First-principles data

At the r2SCAN+rVV10 level, PhSH adsorbed on hydroxylated monoclinic HfO2(-111), with 2.3 terminal OH and 2.3 bridging OH per nm² (coverage 0.76 per nm², intact) shows a shortest adsorbate–surface S–Hf distance of 2.88 angstrom, a d_min(H···O) for S-H···O hydrogen bonds donated by the adsorbate of 1.74 angstrom and a largest adsorption-induced change in S-H bond length of 0.049 angstrom.